First-principles data

a-HfO₂ with an OH site density of 6.7 sites/nm², tris(cyclopentadienyl)lanthanum adsorbed on a full inhibitor layer of (dimethylamino)trimethylsilane (bound by SiMe3(NMe2) + H* → SiC3H9* + C2H7N; 2.5 per nm²), surface cell area 1.19 nm² by transition-state theory on HSE06-D3(BJ)//r2SCAN+rVV10 (remark: not checked against measurements; one patch of a glass that a learned potential made; with estimated vibrations) -> Arrhenius activation energy of molecular desorption (250 °C) 1.12 eV, log10 of the rate constant of molecular desorption in s⁻¹ (150 °C) 4.2, log10 of the rate constant of molecular desorption in s⁻¹ (250 °C) 6.7, log10 of the rate constant of molecular desorption in s⁻¹ (350 °C) 8.5